Simulation summary

tetragonal rutile SnO2, vanadium replacing tin, charge +1, no free-carrier scattering, 1e20 defects/cm³; PBEsol (partly with r²SCAN force constants) + T-matrix and Boltzmann transport (remark: the same calculation in r2SCAN missed its lab check on dopants that give free carriers; the defect's scattering is probably a little low; the change in the bonds probably reaches beyond the atoms calculated); mode-averaged phonon-defect scattering rate at ν = 1.5 THz 2.6 ns⁻¹; mode-averaged phonon-defect scattering rate at ν = 2 THz 35 ns⁻¹; mode-averaged phonon-defect scattering rate at ν = 3 THz 40 ns⁻¹; mode-averaged phonon-defect scattering rate at ν = 4 THz 46 ns⁻¹; mode-averaged phonon-defect scattering rate at ν = 6 THz 67 ns⁻¹; mode-averaged phonon-defect scattering rate at ν = 8 THz 150 ns⁻¹
β-Ga2O3 (C2/m, no. 12), magnesium replacing gallium (Mg(Ga)), octahedral Ga site, charge -1, no free-carrier scattering, 1e20 defects/cm³; HSE06 (partly with r²SCAN force constants) + T-matrix and Boltzmann transport (remark: the same calculation in r2SCAN missed its lab check on dopants that give free carriers; the defect's scattering is probably a little low); mode-averaged phonon-defect scattering rate at ν = 1.5 THz 0.27 ns⁻¹; mode-averaged phonon-defect scattering rate at ν = 2 THz 1.0 ns⁻¹; mode-averaged phonon-defect scattering rate at ν = 3 THz 3.9 ns⁻¹; mode-averaged phonon-defect scattering rate at ν = 4 THz 20 ns⁻¹; mode-averaged phonon-defect scattering rate at ν = 6 THz 66 ns⁻¹
zinc-blende AlP (F-43m, no. 216), oxygen replacing phosphorus (O(P)), charge -1, O relaxed off the site, no free-carrier scattering, 1e20 defects/cm³; PBEsol (partly with r²SCAN force constants) + T-matrix and Boltzmann transport (remark: the same calculation in r2SCAN missed its lab check on dopants that give free carriers; the defect's scattering is probably a little low); mode-averaged phonon-defect scattering rate at ν = 1 THz 0.27 ns⁻¹; mode-averaged phonon-defect scattering rate at ν = 1.5 THz 1.7 ns⁻¹; mode-averaged phonon-defect scattering rate at ν = 2 THz 7.8 ns⁻¹; mode-averaged phonon-defect scattering rate at ν = 3 THz 74 ns⁻¹; mode-averaged phonon-defect scattering rate at ν = 4 THz 100 ns⁻¹; mode-averaged phonon-defect scattering rate at ν = 6 THz 140 ns⁻¹
4H-SiC (P63mc), Sb on Si's site, 4H polytype, hexagonal (h) Si site, charge +1, no free-carrier scattering, 1e20 defects/cm³; PBEsol (partly with r²SCAN force constants) + T-matrix and Boltzmann transport (remark: the same calculation in r2SCAN missed its lab check on dopants that give free carriers; the defect's scattering is probably a little low; from a small supercell, whose images affect the defect strongly); mode-averaged phonon-defect scattering rate at ν = 2 THz 1.4 ns⁻¹; mode-averaged phonon-defect scattering rate at ν = 3 THz 13 ns⁻¹; mode-averaged phonon-defect scattering rate at ν = 4 THz 160 ns⁻¹; mode-averaged phonon-defect scattering rate at ν = 6 THz 160 ns⁻¹; mode-averaged phonon-defect scattering rate at ν = 8 THz 71 ns⁻¹; mode-averaged phonon-defect scattering rate at ν = 12 THz 60 ns⁻¹
InP, P vacancy, charge +1, no free-carrier scattering, 1e20 defects/cm³; r²SCAN + T-matrix and Boltzmann transport (remark: this method missed its lab check on dopants that give free carriers; the defect's scattering is probably a little low; a lower structure may have been missed; this charge state may not be the stable one); mode-averaged phonon-defect scattering rate at ν = 0.5 THz 0.47 ns⁻¹; mode-averaged phonon-defect scattering rate at ν = 1 THz 140 ns⁻¹; mode-averaged phonon-defect scattering rate at ν = 1.5 THz 44 ns⁻¹; mode-averaged phonon-defect scattering rate at ν = 2 THz 56 ns⁻¹; mode-averaged phonon-defect scattering rate at ν = 3 THz 83 ns⁻¹
GaSb, boron replacing gallium (B(Ga)), neutral, 1e20 defects/cm³; r²SCAN + T-matrix and Boltzmann transport (remark: this method missed its lab check); mode-averaged phonon-defect scattering rate at ν = 0.5 THz 0.037 ns⁻¹; mode-averaged phonon-defect scattering rate at ν = 1 THz 0.87 ns⁻¹; mode-averaged phonon-defect scattering rate at ν = 1.5 THz 15 ns⁻¹; mode-averaged phonon-defect scattering rate at ν = 2 THz 59 ns⁻¹; mode-averaged phonon-defect scattering rate at ν = 3 THz 33 ns⁻¹
AlN, manganese at an interstitial site (Mn(i)), charge +1, no free-carrier scattering, 1e20 defects/cm³; HSE06 (partly with r²SCAN force constants) + T-matrix and Boltzmann transport (remark: the same calculation in r2SCAN missed its lab check on dopants that give free carriers; the defect's scattering is probably a little low); mode-averaged phonon-defect scattering rate at ν = 2 THz 0.67 ns⁻¹; mode-averaged phonon-defect scattering rate at ν = 3 THz 3.6 ns⁻¹; mode-averaged phonon-defect scattering rate at ν = 4 THz 12 ns⁻¹; mode-averaged phonon-defect scattering rate at ν = 6 THz 55 ns⁻¹; mode-averaged phonon-defect scattering rate at ν = 8 THz 99 ns⁻¹; mode-averaged phonon-defect scattering rate at ν = 12 THz 120 ns⁻¹
bixbyite In2O3, lithium replacing indium (Li(In)), C2-symmetric In site, charge -2, no free-carrier scattering, 1e20 defects/cm³; r²SCAN + T-matrix and Boltzmann transport (remark: this method missed its lab check on dopants that give free carriers; the defect's scattering is probably a little low; the change in the bonds probably reaches beyond the atoms calculated; rough, as an atom is too loosely held to be harmonic); mode-averaged phonon-defect scattering rate at ν = 0.5 THz 0.11 ns⁻¹; mode-averaged phonon-defect scattering rate at ν = 1 THz 1.7 ns⁻¹; mode-averaged phonon-defect scattering rate at ν = 1.5 THz 9.0 ns⁻¹; mode-averaged phonon-defect scattering rate at ν = 2 THz 29 ns⁻¹; mode-averaged phonon-defect scattering rate at ν = 3 THz 56 ns⁻¹; mode-averaged phonon-defect scattering rate at ν = 4 THz 85 ns⁻¹
cubic diamond (C), oxygen at an interstitial site (O(i)), neutral, 1e20 defects/cm³; PBEsol (partly with r²SCAN force constants) + T-matrix and Boltzmann transport (remark: the same calculation in r2SCAN missed its lab check; from a small supercell, whose images affect the defect strongly); mode-averaged phonon-defect scattering rate at ν = 4 THz 140 ns⁻¹; mode-averaged phonon-defect scattering rate at ν = 6 THz 1.0 ns⁻¹; mode-averaged phonon-defect scattering rate at ν = 8 THz 2.7 ns⁻¹; mode-averaged phonon-defect scattering rate at ν = 12 THz 47 ns⁻¹; mode-averaged phonon-defect scattering rate at ν = 16 THz 74 ns⁻¹; mode-averaged phonon-defect scattering rate at ν = 24 THz 81 ns⁻¹
GaN, mercury replacing gallium (Hg(Ga)), charge -1, no free-carrier scattering, 1e20 defects/cm³; HSE06 (partly with r²SCAN force constants) + T-matrix and Boltzmann transport (remark: the same calculation in r2SCAN missed its lab check on dopants that give free carriers; the defect's scattering is probably a little low; from a small supercell, whose images affect the defect strongly); mode-averaged phonon-defect scattering rate at ν = 1 THz 0.34 ns⁻¹; mode-averaged phonon-defect scattering rate at ν = 1.5 THz 4.5 ns⁻¹; mode-averaged phonon-defect scattering rate at ν = 2 THz 180 ns⁻¹; mode-averaged phonon-defect scattering rate at ν = 3 THz 49 ns⁻¹; mode-averaged phonon-defect scattering rate at ν = 4 THz 33 ns⁻¹; mode-averaged phonon-defect scattering rate at ν = 6 THz 53 ns⁻¹
AlAs, carbon replacing aluminum (C(Al)), charge -1, no free-carrier scattering, 1e20 defects/cm³; HSE06 (partly with r²SCAN force constants) + T-matrix and Boltzmann transport (remark: the same calculation in r2SCAN missed its lab check on dopants that give free carriers; the defect's scattering is probably a little low; from a small supercell, whose images affect the defect strongly; the force constants are rough); mode-averaged phonon-defect scattering rate at ν = 0.5 THz 0.046 ns⁻¹; mode-averaged phonon-defect scattering rate at ν = 1 THz 0.83 ns⁻¹; mode-averaged phonon-defect scattering rate at ν = 1.5 THz 5.3 ns⁻¹; mode-averaged phonon-defect scattering rate at ν = 2 THz 22 ns⁻¹; mode-averaged phonon-defect scattering rate at ν = 3 THz 35 ns⁻¹; mode-averaged phonon-defect scattering rate at ν = 4 THz 31 ns⁻¹
monoclinic HfO2 (P2_1/c, no. 14), indium replacing hafnium (In(Hf)), charge -1, no free-carrier scattering, 1e20 defects/cm³; r²SCAN + T-matrix and Boltzmann transport (remark: this method missed its lab check on dopants that give free carriers; the defect's scattering is probably a little low; the host's anharmonic force constants fit less well than usual); mode-averaged phonon-defect scattering rate at ν = 1.5 THz 1.0 ns⁻¹; mode-averaged phonon-defect scattering rate at ν = 2 THz 3.1 ns⁻¹; mode-averaged phonon-defect scattering rate at ν = 3 THz 12 ns⁻¹; mode-averaged phonon-defect scattering rate at ν = 4 THz 23 ns⁻¹; mode-averaged phonon-defect scattering rate at ν = 6 THz 18 ns⁻¹; mode-averaged phonon-defect scattering rate at ν = 8 THz 42 ns⁻¹
Si, substitutional tellurium impurity (Te(Si)), charge +2, no free-carrier scattering, 1e20 defects/cm³; r²SCAN + T-matrix and Boltzmann transport (remark: this method missed its lab check on dopants that give free carriers); mode-averaged phonon-defect scattering rate at ν = 1 THz 0.44 ns⁻¹; mode-averaged phonon-defect scattering rate at ν = 1.5 THz 3.3 ns⁻¹; mode-averaged phonon-defect scattering rate at ν = 2 THz 23 ns⁻¹; mode-averaged phonon-defect scattering rate at ν = 3 THz 270 ns⁻¹; mode-averaged phonon-defect scattering rate at ν = 4 THz 92 ns⁻¹; mode-averaged phonon-defect scattering rate at ν = 6 THz 81 ns⁻¹
Ge, substitutional beryllium impurity (Be(Ge)), charge -2, no free-carrier scattering, 1e20 defects/cm³; r²SCAN + T-matrix and Boltzmann transport (remark: this method missed its lab check on dopants that give free carriers); mode-averaged phonon-defect scattering rate at ν = 0.5 THz 0.018 ns⁻¹; mode-averaged phonon-defect scattering rate at ν = 1 THz 0.30 ns⁻¹; mode-averaged phonon-defect scattering rate at ν = 1.5 THz 1.8 ns⁻¹; mode-averaged phonon-defect scattering rate at ν = 2 THz 8.5 ns⁻¹; mode-averaged phonon-defect scattering rate at ν = 3 THz 40 ns⁻¹; mode-averaged phonon-defect scattering rate at ν = 4 THz 48 ns⁻¹
cubic BN, iron at an interstitial site (Fe(i)), charge +2, no free-carrier scattering, 1e20 defects/cm³; PBEsol (partly with r²SCAN force constants) + T-matrix and Boltzmann transport (remark: the same calculation in r2SCAN missed its lab check on dopants that give free carriers; the defect's scattering is probably a little low; from a small supercell, whose images affect the defect strongly; rough, as an atom is too loosely held to be harmonic); mode-averaged phonon-defect scattering rate at ν = 3 THz 37 ns⁻¹; mode-averaged phonon-defect scattering rate at ν = 4 THz 60 ns⁻¹; mode-averaged phonon-defect scattering rate at ν = 6 THz 150 ns⁻¹; mode-averaged phonon-defect scattering rate at ν = 8 THz 240 ns⁻¹; mode-averaged phonon-defect scattering rate at ν = 12 THz 240 ns⁻¹; mode-averaged phonon-defect scattering rate at ν = 16 THz 190 ns⁻¹
zinc-blende GeSi, fluorine at an interstitial site (F(i)), ordered model, charge -1, no free-carrier scattering, 1e20 defects/cm³; PBEsol (partly with r²SCAN force constants) + T-matrix and Boltzmann transport (remark: the same calculation in r2SCAN missed its lab check on dopants that give free carriers; the real, disordered material conducts heat much less well); mode-averaged phonon-defect scattering rate at ν = 0.5 THz 0.0057 ns⁻¹; mode-averaged phonon-defect scattering rate at ν = 1 THz 0.11 ns⁻¹; mode-averaged phonon-defect scattering rate at ν = 1.5 THz 0.74 ns⁻¹; mode-averaged phonon-defect scattering rate at ν = 2 THz 7.0 ns⁻¹; mode-averaged phonon-defect scattering rate at ν = 3 THz 46 ns⁻¹; mode-averaged phonon-defect scattering rate at ν = 4 THz 27 ns⁻¹